Q: What does optB88-vdW//rev-vdW-DF2 give for H loss from Si3H8* to give SiH3SiH2SiH2* and H* on the Si-terminated (10-12) facet of NbSi2 already carrying 5.2 I adatoms per nm² (lateral cell area: 1.53 nm²) (remark: the same calculation in rev-vdW-DF2 missed its lab check on clean surfaces' barriers; the surface itself rearranges; the layer rearranges into a higher form than its reference, and a lower one may exist; any barrier to entering the layer is left out; no saddle, as the path falls straight to the products)?
A: The apparent activation energy along the proposed path, relative to the reactant in the gas phase is -0.46 eV.

Q: What does RPBE//rev-vdW-DF2 give for the reaction O3* → O2* + O* on Ru(10-15) precovered with 8.9 O per nm² (1.35 nm² cell) (remark: the layer rearranges into a higher form than its reference, and a lower one may exist; the search may have missed a lower arrangement of the layer; the barrier may be far too high, as the top wasn't joined to the reactant; any barrier to entering the layer is left out; no saddle, as the path falls straight to the products)?
A: The apparent activation energy along the proposed path, relative to the reactant in the gas phase is -1.23 eV.